monoclinic AlMn<sub>6</sub>Si (C2/m) was studied in r²SCAN, where its crystallographic density D<sub>x</sub> equals 6.02 g/cm^3, its decomposition energy (negative if stable) equals 31 meV atom⁻¹, its cohesive energy (E<sub>coh</sub>) equals 3.66 eV per atom and its electronic density of states at the Fermi level N(E<sub>F</sub>) equals 0.51 per eV per atom.
Within r²SCAN, La3AlO6 (R-3) is found to have a crystallographic density D<sub>x</sub> of 5.85 g/cm^3 and a cohesive energy (E<sub>coh</sub>) of 6.72 eV per atom.
orthorhombic Zn<sub>11</sub>Gd<sub>3</sub> (Immm) was studied in r²SCAN, where its crystallographic density D<sub>x</sub> equals 7.98 g/cm^3, its decomposition energy (negative if stable) equals -1 meV atom⁻¹, its cohesive energy (E<sub>coh</sub>) equals 2.37 eV per atom and its electronic density of states at the Fermi level N(E<sub>F</sub>) equals 0.44 per eV per atom.
orthorhombic CuMgP (Pnma) was studied in r2SCAN+rVV10, where its crystallographic density D<sub>x</sub> equals 4.52 g/cm^3 and its cohesive energy (E<sub>coh</sub>) equals 3.68 eV per atom.
orthorhombic TaTlS<sub>3</sub> (Pnma) was studied in r²SCAN, where its crystallographic density D<sub>x</sub> equals 6.73 g/cm^3, its decomposition energy (negative if stable) equals -26 meV atom⁻¹ and its cohesive energy (E<sub>coh</sub>) equals 4.74 eV per atom.
In experiments on KReO4 (I41/a), the density is 4.68 g/cm³ (tetragonal). Within r2SCAN+rVV10, KReO4 (I41/a) is found to have a crystallographic density D<sub>x</sub> of 4.91 g/cm^3, a decomposition energy (negative if stable) of -206 meV atom⁻¹ and a cohesive energy (E<sub>coh</sub>) of 5.40 eV per atom.
Within r²SCAN, Na2Mg2C12O12·2H2O (P21/c) is found to have a crystallographic density D<sub>x</sub> of 2.14 g/cm^3, a decomposition energy (negative if stable) of 137 meV atom⁻¹ and a cohesive energy (E<sub>coh</sub>) of 5.53 eV per atom.
Within r²SCAN, orthorhombic PrRbB<sub>12</sub>O (Imm2) (no spin) is found to have a crystallographic density D<sub>x</sub> of 3.83 g/cm^3 and an electronic density of states at the Fermi level N(E<sub>F</sub>) of 0.005 per eV per atom.
tetragonal In<sub>4</sub>Zn<sub>7</sub>BiAg<sub>4</sub>Te<sub>16</sub> (I-4) was studied in HSEsol, where its crystallographic density D<sub>x</sub> equals 5.96 g/cm^3 and its decomposition energy (negative if stable) equals 73 meV atom⁻¹.
monoclinic Cu<sub>3</sub>Te<sub>2</sub> (P2<sub>1</sub>/m) was studied in r²SCAN, where its crystallographic density D<sub>x</sub> equals 7.46 g/cm^3, its decomposition energy (negative if stable) equals 24 meV atom⁻¹, its cohesive energy (E<sub>coh</sub>) equals 3.30 eV per atom and its electronic density of states at the Fermi level N(E<sub>F</sub>) equals 0.39 per eV per atom.
Within r2SCAN+rVV10, tetragonal Al<sub>2</sub>BiS<sub>4</sub> (P4/nnc) is found to have a crystallographic density D<sub>x</sub> of 3.88 g/cm^3, a decomposition energy (negative if stable) of -19 meV atom⁻¹ and a cohesive energy (E<sub>coh</sub>) of 4.21 eV per atom.
monoclinic Ti<sub>48</sub>PS<sub>24</sub> (P2/m) (no spin) was studied in r²SCAN, where its crystallographic density D<sub>x</sub> equals 4.82 g/cm^3, its cohesive energy (E<sub>coh</sub>) equals 5.30 eV per atom and its electronic density of states at the Fermi level N(E<sub>F</sub>) equals 0.59 per eV per atom.
monoclinic ordered Hf<sub>0.5</sub>Zr<sub>0.5</sub>S<sub>3</sub> (Pm) was studied in r2SCAN+D4, where its crystallographic density D<sub>x</sub> equals 4.59 g/cm^3 and its decomposition energy (negative if stable) equals 0 meV atom⁻¹.
tetragonal Tl<sub>4</sub>Y<sub>10</sub>C<sub>3</sub> (I4/mmm) was studied in r²SCAN, where its crystallographic density D<sub>x</sub> equals 6.88 g/cm^3, its decomposition energy (negative if stable) equals 49 meV atom⁻¹, its cohesive energy (E<sub>coh</sub>) equals 4.83 eV per atom and its electronic density of states at the Fermi level N(E<sub>F</sub>) equals 0.37 per eV per atom.
orthorhombic Ni<sub>2</sub>Hf<sub>2</sub>Si<sub>3</sub> (Cmcm) was studied in r²SCAN, where its crystallographic density D<sub>x</sub> equals 9.27 g/cm^3, its decomposition energy (negative if stable) equals 51 meV atom⁻¹, its cohesive energy (E<sub>coh</sub>) equals 5.93 eV per atom and its electronic density of states at the Fermi level N(E<sub>F</sub>) equals 0.35 per eV per atom.
Within r²SCAN, cubic Zn<sub>3</sub>Zr<sub>3</sub>C (Fd-3m) is found to have a crystallographic density D<sub>x</sub> of 7.08 g/cm^3, a decomposition energy (negative if stable) of -8 meV atom⁻¹, a cohesive energy (E<sub>coh</sub>) of 4.72 eV per atom and an electronic density of states at the Fermi level N(E<sub>F</sub>) of 0.70 per eV per atom.